Computed values

transition-state theory on HSE06-D3(BJ)//r2SCAN+rVV10 run on a-HfO2 with a surface OH coverage of 6.7 per nm², reaction O-[C3H9Si]* + LaCp3 → O-La(C5H5)2* + [C3H9Si]C5H5 (LaCp3 = tris(cyclopentadienyl)lanthanum) at a full inhibitor layer of (dimethylamino)trimethylsilane (bound by SiMe3(NMe2) + H* → SiC3H9* + C2H7N; 2.5 per nm²), 1.19 nm² cell, gas at 10 Pa (remark: not checked against measurements; one patch of a glass that a learned potential made; with estimated vibrations) finished: log10 of the net rate per site in s⁻¹, ignoring competing reactions (150 °C) = -27.5, log10 of the net rate per site in s⁻¹, ignoring competing reactions (250 °C) = -22.5, log10 of the net rate per site in s⁻¹, ignoring competing reactions (350 °C) = -19.2
transition-state theory on ωB97M-V//r2SCAN+rVV10 run on a-SiO2 with a surface OH coverage of 4.1 per nm², reaction O-H* + Co(iPr-amd)2 → O-Co(iPr-amd)* + HiPr-amd (Co(iPr-amd)2 = bis(N,N'-diisopropylacetamidinato)cobalt) at a full inhibitor layer of (dimethylamino)trimethylsilane (bound by SiMe3(NMe2) + H* → SiC3H9* + C2H7N; 2.8 per nm²), 1.45 nm² cell, gas at 10 Pa (remark: not checked against measurements; a higher saddle may lie on the way; from a constrained structure, not a true saddle; one patch of a glass that a learned potential made; the slab has a lower form; the true top may be higher; with estimated vibrations) finished: log10 of the net rate per site in s⁻¹, ignoring competing reactions (150 °C) = -22.8, log10 of the net rate per site in s⁻¹, ignoring competing reactions (250 °C) = -19.8, log10 of the net rate per site in s⁻¹, ignoring competing reactions (350 °C) = -17.7
transition-state theory on optB88-vdW//r2SCAN+rVV10 run on clean Ru(0001) surface, reaction Hf(NMe2)4 → Hf(NMe2)3* + NMe2* (Hf(NMe2)4 = tetrakis(dimethylamido)hafnium) at a full inhibitor layer of phenol (bound by phenol → C6H5O* + ½ H2; 2.5 per nm²), less one molecule per cell,, 1.57 nm² cell, gas at 10 Pa (remark: not checked against measurements; the inhibitors move aside, over an unknown barrier; with estimated vibrations) finished: log10 of the net rate per site in s⁻¹, ignoring competing reactions (150 °C) = -3.9, log10 of the net rate per site in s⁻¹, ignoring competing reactions (250 °C) = -4.4, log10 of the net rate per site in s⁻¹, ignoring competing reactions (350 °C) = -4.7
transition-state theory on r2SCAN+rVV10 run on bare TiN(100), reaction Ru(EtCp)(NC4H4) → C11H12NRu* + H* (by C-H scission, on the surface's metal atoms; Ru(EtCp)(NC4H4) = (ethylcyclopentadienyl)(pyrrolyl)ruthenium) at a full inhibitor layer of bis(dimethylamino)dimethylsilane (bound by SiMe2(NMe2)2 → SiC4H12N* + C2H6N*; 1.1 per nm²), less one molecule per cell,, 1.78 nm² cell, gas at 10 Pa (remark: not checked against measurements; its electronic state is in doubt; with estimated vibrations) finished: log10 of the net rate per site in s⁻¹, ignoring competing reactions (150 °C) = -8.5, log10 of the net rate per site in s⁻¹, ignoring competing reactions (250 °C) = -4.4, log10 of the net rate per site in s⁻¹, ignoring competing reactions (350 °C) = -1.6
transition-state theory on optB88-vdW//r2SCAN+rVV10 run on bare W(110), reaction C2F3O* + H2 → C2HF3O + H* at a full inhibitor layer of CF3COOH (bound by CF3COOH → C2OF3* + O* + ½ H2; 3.4 per nm²), 1.48 nm² cell, gas at 10 Pa (remark: r2SCAN+rVV10 missed its lab check on layers' densities and losses; the loss may only thin the layer) finished: log10 of the net rate per site in s⁻¹, ignoring competing reactions (150 °C) = -13.1, log10 of the net rate per site in s⁻¹, ignoring competing reactions (250 °C) = -8.4, log10 of the net rate per site in s⁻¹, ignoring competing reactions (350 °C) = -5.8, log10 of the net rate per site in s⁻¹, ignoring competing reactions (450 °C) = -3.9
transition-state theory on r2SCAN+rVV10 run on wurtzite CoO(0001) with 5.7 bridging OH per nm² (a model of cobalt's native oxide), reaction MoCl5 → MoCl4* + Cl* at a full inhibitor layer of butylphosphonic acid (bound by BuPO3H2 → PC4H10O3* + H*; 2.8 per nm²), less one molecule per cell,, 1.40 nm² cell, gas at 10 Pa (remark: not checked against measurements; a surface atom is drawn up, over an unknown barrier; from a constrained structure, not a true saddle; in the adsorbed product the ligand only bridges to the surface; its electronic state is in doubt; the product can fall back, so it assumes a further step that takes 1 s; with estimated vibrations) finished: log10 of the net rate per site in s⁻¹, ignoring competing reactions (250 °C) = 2.7, log10 of the net rate per site in s⁻¹, ignoring competing reactions (400 °C) = 2.2, log10 of the net rate per site in s⁻¹, ignoring competing reactions (550 °C) = 1.8
transition-state theory on optB88-vdW//r2SCAN+rVV10 run on bare Cu(111), reaction Ru(PhEt)(Et-chd) → Ru(PhEt)* + Et-chd* (Ru(PhEt)(Et-chd) = (1-ethyl-1,4-cyclohexadiene)(ethylbenzene)ruthenium) at a full inhibitor layer of acetic acid (bound by AcOH → C2H3O2* + ½ H2; 6.7 per nm²), 1.48 nm² cell, gas at 10 Pa (remark: not checked against measurements; a surface atom is drawn up, over an unknown barrier; from a constrained structure, not a true saddle; the final products' energy is unknown; with estimated vibrations) finished: log10 of the net rate per site in s⁻¹, ignoring competing reactions (150 °C) = -20.4, log10 of the net rate per site in s⁻¹, ignoring competing reactions (250 °C) = -16.4, log10 of the net rate per site in s⁻¹, ignoring competing reactions (350 °C) = -13.6
transition-state theory on ωB97M-V//r2SCAN+rVV10 run on β-Si3N4(0001) with 6.0 OH and 6.0 NH per nm², reaction N-H* + Ru(C6H6)(chd) → N-Ru(chd)(C6H6·H)* (Ru(C6H6)(chd) = (benzene)(1,3-cyclohexadiene)ruthenium), 1.50 nm² cell, gas at 10 Pa (remark: r2SCAN+rVV10 missed its lab check on sticking probabilities; a lower path may exist; a structure isn't fully relaxed; other bonds change too; the path runs on past a lower product; the product can fall back, so it assumes a further step that takes 1 s; the saddle may be that of another motion; the slab has a lower form; with estimated vibrations) finished: log10 of the net rate per site in s⁻¹, ignoring competing reactions (150 °C) = -44.3, log10 of the net rate per site in s⁻¹, ignoring competing reactions (250 °C) = -38.7, log10 of the net rate per site in s⁻¹, ignoring competing reactions (350 °C) = -34.9, log10 of the net rate per site in s⁻¹, ignoring competing reactions (450 °C) = -32.1